Within HSE06, a neutral francium monovacancy (V_Fr) in FrRbMnF6 (space group F-43m) (36-atom cell) is found to have a calculated widest DOS gap near the Fermi level EF of 4.927 eV, a calculated E_gap (HOMO-LUMO) of 0.368 eV, a total magnetic moment per cell of 11 μB and a maximum site-projected spin moment of 2.775 μB.

Within PET-OMAD-S (machine-learned potential), Ga2SiTe (space group I-42d) is found to have a Voigt–Reuss–Hill shear modulus of 26.63 GPa, an E_Hill of 68.14 GPa, an elastic stiffness c11 of 75.44 GPa, an elastic stiffness c12 of 38.91 GPa, an elastic stiffness c13 of 39.29 GPa and an elastic stiffness c33 of 76.97 GPa.

Within PBEsol, the (001) surface of Ti5VIr6 (space group Immm) (12.1 Å film) is found to have a DOS near EF (about ±0.2 eV) of 0.957 states/eV per atom, a spin polarisation in the vicinity of the Fermi level of -10.17 % and a maximum site-projected spin moment of 0.554 μB.

Fr2NiH3F (space group Fmm2) was studied in r2SCAN, where its mixing enthalpy with respect to I4/mmm Fr2NiH4 and I4/mmm Fr2NiF4 equals -17.70 meV atom⁻¹.

A neutral oxygen self-interstitial (O_i) in SrRh2O6 (space group P-31m) (27-atom cell, from the pure elements) was studied in SevenNet-l3i5 (machine-learned potential), where its ΔEf equals 0.70 eV.

The (11-20) surface of SnGe3 (space group R-3) (15.5 Å film) was studied in HSE06, where its WF equals 4.57 eV.

Within PBEsol+SOC, the (110) surface of TaVRuAl (space group F-43m) (4.4 Å film) is found to have a WF of 4.48 eV.

Neutral antisite silver on the magnesium sublattice (Ag_Mg) (next to 6 Ag and 2 Mg) in Mg4Ag3 (space group R-3) (28-atom cell, Ag-rich) was studied in r2SCAN, where its ΔEf equals -0.16 eV.

Within HISS, gallium incorporated on the gold sublattice (Ga_Au) in δ-AuSn (12.5% Ga) is found to have a DOS near EF (about ±0.4 eV) of 0.318 states/eV per atom.

Nitrogen incorporated on the oxygen sublattice (N_O) in a sheet of OsTlOCl4 (1 in 4) was studied in r2SCAN, where its DOS near EF (about ±0.4 eV) equals 0.503 states/eV per atom.

Within HSE06, Zr6GeSb2 (space group P31m) is found to have a DOS near EF (about ±0.4 eV) of 0.391 states/eV per atom.

Within r²SCAN+SOC, a (100)-oriented surface of Ti2Te3 (space group C2/m) (12.0 Å film) (remark: doubtful: it includes the strain energy of another functional's geometry) is found to have a surface energy σ of 0.12 J m⁻².